As2Se3, Si substituting for As (6-fold site) in a sheet, 6.25% Si
functional: PBEsol+D3(BJ)
remark: doubtful
net μ_spin per cell: 0.292 μB
largest local spin magnetic moment μ_spin: 0.010 μB

monoclinic FrAsSe3 [P21, no. 4], neutral francium vacancy, 30-atom host supercell
functional: r²SCAN
remark: doubtful: the moment doesn't fit the electron count, so bands are partly filled on this k-mesh
net μ_spin per cell: 0.657 μB
largest local spin magnetic moment μ_spin: 0.056 μB

tetragonal NpSbTe [P4/nmm, no. 129], neutral tellurium vacancy, 24-atom host supercell
functional: HSE
net μ_spin per cell: 32.53 μB
largest local spin magnetic moment μ_spin: 3.825 μB

monoclinic TaNbO5 [Cc, no. 9], neutral interstitial hydrogen atom, 28-atom host supercell
functional: r²SCAN
net μ_spin per cell: 1 μB
largest local spin magnetic moment μ_spin: 0.351 μB

trigonal W3MoS4Se2Te2 [P3m1, no. 156], phosphorus on the sulfur site (site 4 of 4), site fraction 1/16
functional: HSE06+D3(BJ)
remark: doubtful
net μ_spin per cell: 0.500 μB
largest local spin magnetic moment μ_spin: 0.069 μB

hexagonal magnesium boron nitride [P63/m, no. 176], neutral boron self-interstitial, 28-atom host supercell
functional: mBJ
net μ_spin per cell: 1 μB
largest local spin magnetic moment μ_spin: 0.351 μB

tetragonal ordered Ga0.5Al0.5Sb [I-42d, no. 122], titanium on the aluminum site, site fraction 1/10
functional: GGA-PBEsol
net μ_spin per cell: 1 μB
largest local spin magnetic moment μ_spin: 0.804 μB

Bi2Si3O9 [P63/m], Ir substituting for Si, 1 in 6
functional: LDA
net μ_spin per cell: 1 μB
largest local spin magnetic moment μ_spin: 0.545 μB

orthorhombic ordered Cd0.25Zn0.75Se [Amm2, no. 38], antimony on the selenium site (next to 2 Cd and 2 Zn), site fraction 1/16
functional: GGA-PBEsol
remark: doubtful: the moment doesn't fit the electron count, so bands are partly filled on this k-mesh
net μ_spin per cell: 0.852 μB
largest local spin magnetic moment μ_spin: 0.186 μB

InGa5S6 [P3m1], Sn substituting for In, 1 in 4
functional: LDA
remark: doubtful
net μ_spin per cell: 0.324 μB
largest local spin magnetic moment μ_spin: 0.092 μB

triclinic bismuth tantalate [P-1, no. 2], ruthenium on the bismuth site (site 2 of 2), site fraction 1/4
functional: r²SCAN
net μ_spin per cell: 3 μB
largest local spin magnetic moment μ_spin: 1.908 μB

monoclinic RuFeTe4 [P2/m, no. 10], neutral ruthenium vacancy, 24-atom host supercell
functional: PBEsol+SOC
remark: doubtful: the moment doesn't fit the electron count, so bands are partly filled on this k-mesh
net μ_spin per cell: 1.377 μB
largest local spin magnetic moment μ_spin: 0.376 μB
magnitude of the largest atomic orbital magnetic moment: 0.031 μB

rhombohedral Sr2AgO2Br [R-3m, no. 166], mercury on the silver site, site fraction 1/4
functional: r²SCAN
net μ_spin per cell: 1 μB
largest local spin magnetic moment μ_spin: 0.276 μB

tetragonal BeCu2I4 [I-42m, no. 121], magnesium on the copper site, site fraction 1/10
functional: SOGGA
net μ_spin per cell: 0.925 μB
largest local spin magnetic moment μ_spin: 0.145 μB

orthorhombic In3Al2AsSb4 [Imm2, no. 44], neutral aluminum vacancy (next to 2 As and 2 Sb), 30-atom host supercell
functional: LDA
remark: doubtful
net μ_spin per cell: 0.000 μB
largest local spin magnetic moment μ_spin: 0.000 μB

rhombohedral Cs5CuAs2 [R-3m, no. 166], barium on the cesium site (14-fold site), site fraction 1/20
functional: r2SCAN+D3(BJ)
net μ_spin per cell: 1 μB
largest local spin magnetic moment μ_spin: 0.097 μB

monoclinic Lu2ScAlO6 [C2/m, no. 12], titanium on the scandium site, site fraction 1/4
functional: vdW-DF2
net μ_spin per cell: 1 μB
largest local spin magnetic moment μ_spin: 0.789 μB

GaAl6P4As3 [Imm2], Si substituting for P (site 2 of 2), 1 in 8
functional: LDA
remark: doubtful
net μ_spin per cell: 0.180 μB
largest local spin magnetic moment μ_spin: 0.060 μB

orthorhombic CuGaSiO4 [I212121, no. 24], antimony on the silicon site, site fraction 1/4
functional: r2SCAN+D3(BJ)
net μ_spin per cell: 1 μB
largest local spin magnetic moment μ_spin: 0.409 μB

Cu2MnZrS4 [Fmm2], neutral Cu vacancy, 32-atom cell
functional: r²SCAN
remark: doubtful: the moment doesn't fit the electron count, so bands are partly filled on this k-mesh
net μ_spin per cell: 0.724 μB
largest local spin magnetic moment μ_spin: 4.240 μB

monoclinic AsS2 [P21, no. 4], gallium on the sulfur site (site 3 of 8), site fraction 1/16
functional: r²SCAN
net μ_spin per cell: 1 μB
largest local spin magnetic moment μ_spin: 0.096 μB

Ba2WO5 [Pnma], Ag substituting for W, 1 in 4
functional: optB88-vdW
net μ_spin per cell: 1 μB
largest local spin magnetic moment μ_spin: 0.270 μB

rhombohedral Fe4NiGa2 [R-3m, no. 166], neutral interstitial carbon atom, 28-atom host supercell
functional: BLYP
remark: doubtful
net μ_spin per cell: 34.66 μB

tetragonal IrCo2Al3 [P4/mmm, no. 123], indium on the iridium site, site fraction 1/4
functional: HSE
remark: doubtful
net μ_spin per cell: 6.075 μB

cubic barium iron tantalate [Fm-3m, no. 225], nickel on the iron site, site fraction 1/4
functional: r2SCAN+rVV10
remark: not the ground state
net μ_spin per cell: 16 μB
largest local spin magnetic moment μ_spin: 4.077 μB

stannite Cu2CdSiTe4, iron on the copper site, site fraction 1/8
functional: r²SCAN
net μ_spin per cell: 3.001 μB
largest local spin magnetic moment μ_spin: 2.832 μB

InSiS3, neutral Si-on-In antisite in a sheet, 30-atom cell
functional: LDA
remark: doubtful: the moment doesn't fit the electron count, so bands are partly filled on this k-mesh
net μ_spin per cell: 0.778 μB
largest local spin magnetic moment μ_spin: 0.104 μB

orthorhombic MgFeAlO4 [Imma, no. 74], chlorine on the oxygen site (next to 2 Al, 1 Fe and 1 Mg), site fraction 1/16
functional: GGA-PBEsol
remark: doubtful: the cell isn't fully relaxed
net μ_spin per cell: 0.043 μB
largest local spin magnetic moment μ_spin: 3.876 μB

monoclinic CsClF2 [C2/m, no. 12], neutral chlorine vacancy, 32-atom host supercell
functional: GGA-PBEsol
net μ_spin per cell: 1 μB
largest local spin magnetic moment μ_spin: 0.196 μB

rhombohedral In2CrAlO6 [R3, no. 146], silicon on the aluminum site, site fraction 1/4
functional: r²SCAN
remark: doubtful: the moment doesn't fit the electron count, so bands are partly filled on this k-mesh
net μ_spin per cell: 12.48 μB
largest local spin magnetic moment μ_spin: 2.689 μB

rhombohedral LiF2H [R-3m, no. 166], sulfur on the fluorine site, site fraction 1/16
functional: r²SCAN
net μ_spin per cell: 1 μB

tetragonal K2Na2SSe [P4mm, no. 99], neutral interstitial hydrogen atom, 24-atom host supercell
functional: PBEsol+D3(BJ)
net μ_spin per cell: 1 μB
largest local spin magnetic moment μ_spin: 0.196 μB